First-principles data

Compound	System	Method	r_min(Zn–Rh) measured from the solute [Å]	Bader charge of the Zn solute [e]	Voronoi volume V_V of solute Zn [Å3]
Zn at the Σ7 symmetric tilt GB with (321) boundary plane and [-111] rotation axis in fcc Rh	most stable site, one solute atom per 0.81 nm²	r2SCAN	2.47	0.42	13.9